Simulation summary

- a free-standing (112) film of 10 cation layers cut from anatase (I41/amd) TiO2, bare: one-shot HSE06 on r2SCAN+rVV10 orbitals and geometries (remark: not checked against measurements; these methods wrongly put other TiO2 phases below rutile) energy with the rutile-structured bulk (P42/mnm) taken as zero 65.6 meV per cation, bulk energy of the corresponding polymorph with respect to rutile (P42/mnm) -90.5 meV per cation